Computed values

We ran harmonic transition-state theory on r2SCAN+rVV10//rev-vdW-DF2 on the loss of one H atom from adsorbed SiH₃CH₂CHCH₂ to the Co/Si-terminated CoSi₂(110) surface, leaving SiH₂CH₂CHCH₂* and H* (remark: the same calculation in rev-vdW-DF2 missed its lab check on barriers; it probably has a faster way to split; the saddle is mainly another motion than the bond's breaking) and found that its log10 k_fwd (s⁻¹) at 200 °C is 6.7, its log10 k_fwd (s⁻¹) at 300 °C is 7.7, its log10 k_fwd (s⁻¹) at 400 °C is 8.4, its base-10 logarithm of the per-site reverse rate constant in s⁻¹ at 300 °C and unit coverages is -1.4 and its log10 of the reactive sticking coefficient at 300 °C is 0.0.

We ran r2SCAN on HSE06 geometries on Ca on Hf's site next to N on O's site in monoclinic HfO2 in P21/c (charge +1, spin 1, on the O site with 3 Hf at a mean 2.08 Å, about C1 symmetry, nucleus: O with 4 Hf at 2.13 to 2.28 Å, 2.54 Å from the atom with the most spin) and found that its ¹⁷O quadrupole coupling constant is -1.02 MHz and its local spin population from Voronoi analysis is 0.021 electrons.

We ran LDA on PBEsol geometries on randomly placed Cr atoms on Mo sites in Mo in Im-3m (6.0 per 100 lattice sites, begun with parallel moments) and found that its density of states at the Fermi level is 0.58 states/(eV atom).

We ran PBEsol on the band of the Ru-C stretch of C bonded to O and Ru (one mode per cell) at the reacting site after the step W(CO)6 → W(CO)5* + CO* on clean Ru(0001) (cell area 1.0 nm²) (remark: not checked against measurements; the product may have lower forms) and found that its infrared intensity per cell for polarization perpendicular to the surface is 0.0 km/mol.

When the etch step F(g) → F (on the site's own Si), with the surface's Ge-Si (the named bond) parted (the first reaction of F• near the Si-Ge back bond of (*Ge)2(*SiF)SiF; Ge in place of two of the site's Si neighbours) on F-terminated Si(100)-(2×1), one F per dimer atom (1.18 nm² surface cell) is calculated with r2SCAN+rVV10 (remark: this method missed its lab check on barriers; a barrierless path may exist; a lower path may exist; another bond may react more easily; its electronic state is in doubt; semilocal DFT tends to lower or remove radicals' barriers; the etchant has already bound at the start; the path was followed in a higher electronic state; the saddle covers only part of the step; the saddle may be that of another motion), the activation barrier in the reverse direction is 1.38 eV.

When solid Cr(C10H12O2)(CO)3 (C10H12O2 has SMILES CC1(c2ccccc2)OCCO1) (2 formula units per primitive cell of the P1̄ molecular crystal) is calculated with rev-vdW-DF2 (remark: this method missed its lab check on differences between like compounds; probably too high, as the crystal has no thermal expansion or disorder), the sublimation entropy ΔS_sub at 298 K and 1 bar is 233 J/(mol K).

When a complex of a single vacancy and phosphorus on a lattice site in germanium (measured cell parameters, net charge -2, electron spin 1/2, defect symmetry close to Cs) is calculated with PBEsol on HSE06 geometries (remark: probably depends on the cell's size; sensitive to the k-mesh), the net unpaired spin on all germanium atoms combined is 0.99 electrons and the net unpaired spin on all phosphorus atoms combined is 0.01 electrons.

When the reaction O-Hf(NEtMe)3* + AcOH → O-Hf(NEtMe)2(OAc)* + HNEtMe (co-reactant's ligand exchange; following O-H* + Hf(NEtMe)4 → O-Hf(NEtMe)3* + HNEtMe; the grafted Hf is bonded to one O and one OH of the surface) on SiO₂(101) surface (α-cristobalite) bearing 4.9 OH/nm² as single silanols (1.63 nm² surface cell) is calculated with rev-vdW-DF2//r2SCAN+rVV10 (remark: not checked against measurements; includes a rearrangement after desorption; other bonds change too), the E_des (product) is -0.20 eV.

When the RuH(PF₃)₄–H bond-breaking step RuH₂(PF₃)₄* → RuH(PF₃)₄* + H* on Al-terminated RuAl(100) with 2.5 CH₃ nm⁻² preadsorbed (surface cell area 1.61 nm²) is calculated with harmonic transition-state theory on rev-vdW-DF2 (remark: this method missed its lab check on clean surfaces' barriers; any barrier to entering the layer is left out; only an estimate, as no saddle converged; may be too fast, as any rise to the separated fragments isn't counted), the log10 of the reactive uptake coefficient at 300 °C, excluding site blocking by the layer is 0.0.

When a complex of an oxygen vacancy defect and tungsten substituting for hafnium in ordered Hf₀.₅Zr₀.₅O₂ in No. 7 (polar orthorhombic phase, Hf and Zr in alternate (001) planes, charge 0, spin 1, on the O site with 2 Hf and 2 Zr at a mean 2.19 Å, about C1 symmetry, nucleus: W with 6 O at 2.07 to 2.17 Å, part of the defect and with the most spin) is calculated with PBEsol on HSE06 geometries, the local spin population from Voronoi analysis is 1.413 electrons.

When an additional Ar atom in a-Ru₅₀Ta₅₀ (ensemble average over cells, no zero-point contribution) is calculated with r2SCAN (remark: not checked against measurements; the chain of hops may not join up in DFT; for H in metallic glasses such barriers are mostly above the measured ones; a learned potential made the glass), the activation energy for argon permeation per atom, relative to the gas is 9.06 eV.

When Al(CH₃) adlayer on Al-terminated NiAl(100) (surface cell area 1.0 nm²) is calculated with RPBE//rev-vdW-DF2 (remark: not checked against measurements), the adlayer formation energy per adsorbate at 9.0/nm², with bulk Al, gaseous CH₄ and gaseous H₂ as reference states is 0.43 eV and the adlayer formation energy per adsorbate at 10.0/nm², with bulk Al, gaseous CH₄ and gaseous H₂ as reference states is 0.71 eV.